First-principles data

tetragonal Al3Nb (space group I4/mmm, no. 139), osmium dopant on a niobium site by r2SCAN meta-GGA → partial charge on osmium from Bader analysis -3.71 e, Os site moment, m(Os) 0.65 μ_B, relaxation volume -5.8 Å3, minimum Os-Al distance 2.64 angstrom
Ta4N3 (space group I4/mmm), Os migration by the interstitial mechanism, vacancy-ordered rock-salt structure by r2SCAN meta-GGA → net Bader charge of the Os atom in the transition state -1.31 e, m_Os at the TS 0 μ_B, V_rel (saddle point) 24.0 Å3, nearest osmium-nitrogen distance at the transition state 2.19 angstrom, nearest osmium-tantalum distance at the transition state 2.38 angstrom